formula, space group, system, method, energy to give off solid Se [eV per Se atom], mass that the first step gives off as Se [%]
Pd₃Tl₂Se₂, R3̄m, species: Se, r²SCAN, 0.71, 17.8